Calculated properties

Within DFT (r2SCAN), Ba2AgP2O8 [C2/m] is found to have a modulus of rigidity (G) of 24 GPa and an elastic modulus of 64 GPa.